First-principles data

We ran hybrid DFT (HSE06) on a two-dimensional crystal of CrMoO6 (-0.5% biaxial strain in its plane) (remark: doubtful) and found that its electron affinity is 7.32 eV.
We ran SCAN on a two-dimensional crystal of MoSSe (+1.5% biaxial strain in its plane) and found that its electron affinity is 4.41 eV.
We ran DFT (PBE) on a sheet of BiI3 and found that its electron affinity is 4.03 eV.
When a two-dimensional crystal of Zr2PtSe6 (on the lattice of HfZr2Se6) is calculated with DFT (LDA), the electron affinity is 5.02 eV.